{"compound": "amorphous HfO2 with 6.7 OH groups/nm²", "system": "C atom (bonded to 3 H and F) of intact adsorbed CH3F, coverage 0.84 × 10¹⁴ cm⁻²", "method": "HSE06 ΔSCF on r2SCAN+rVV10 geometries", "remark": "its lab check passed, but had no case like this; one small patch, and a learned potential made the glass; less sure, as electrons probably drifted into a level that the hole pulls down", "E_B(C 1s) (adsorbate-free surface E_vac = 0, calibrated to one experimental line) [eV]": 292.57}
{"compound": "low-cristobalite SiO2(101) (single-silanol coverage: 4.9 nm⁻²)", "system": "gain peak (mostly the antisymmetric deformation of CH3 bonded to C) in the infrared difference spectrum (after less before, reacting groups only, field normal to the surface, 20 cm-1 line width) of the step O-H* + SiMe3(OEt) → O-SiMe2(OEt)* + CH4, 1.6 nm² supercell", "method": "r2SCAN+rVV10", "remark": "such values missed their lab check in r2SCAN+rVV10; the product may have lower forms", "harmonic vibrational frequency [cm-1]": 1479}